Computed values

Crystal; Space group; Functional; Result
cubic CaY3; #221; r²SCAN+rVV10; "density ρ 3.61 g cm⁻³; cohesive energy Ec 3.67 eV/atom; DOS at the Fermi level 0.82 per eV per atom"
monoclinic Cs2Cu3Se3; #8; r²SCAN+rVV10; average volume per atom 25.9 A^3/atom
orthorhombic ReGa3; #65; PBE; "density ρ 8.65 g cm⁻³; decomposition energy ΔEd (compound minus competing phases) 19 meV/atom; cohesive energy Ec 4.01 eV/atom; DOS at the Fermi level 0.37 per eV per atom"
orthorhombic LiAlC; #62; r2SCAN; average volume per atom 10.0 A^3/atom
Sr3HgTa2O9; P-3m1; r2SCAN; "largest principal effective mass of holes 0.98 m0; energy separation between the highest and second-highest valence bands at the VBM k-point 0.10 eV; minimum interband spacing to the next-higher band over near-edge electron states 0.66 eV; minimum VB1–VB2 splitting over states near the VBM 0.00 eV"
tetragonal BaCuS4; #83; r²SCAN+rVV10; average volume per atom 25.5 A^3/atom
tetragonal ErYbMg2; #123; PBEsol; "PBEsol orientation-averaged coefficient of linear thermal expansion α at 300 K in the full quasiharmonic approximation 18.2 ppm/K; absolute ratio of negative- to positive-Grüneisen mode contributions to thermal expansion at 300 K (PBEsol) 0.0 %; PBEsol adiabatic pressure derivative of temperature (∂T/∂p)_S at 300 K 9.9 K/GPa"
MgH; Fm-3m; PBE; total magnetic moment per atom 0.00 Bohr magnetons per atom
cubic CaMgIn2; #225; PBEsol; "density ρ 4.98 g cm⁻³; DOS at the Fermi level 0.28 per eV per atom"
tetragonal Tl2SrCl4; #139; r²SCAN+rVV10; average volume per atom 28.2 A^3/atom
orthorhombic NaAg2Sb; #63; r2SCAN; average volume per atom 23.6 A^3/atom
KIrSeS; P3m1; r2SCAN; average volume per atom 21.8 A^3/atom